DFT results

Within HSE06 hybrid DFT, Mg2Cd4SeSTe4 in C2 (remark: doubtful: it includes the strain energy of another functional's geometry) is found to have an energy of mixing from MgCd2SeTe2 and MgCd2STe2 in the C2 structure of -0.266 meV/atom.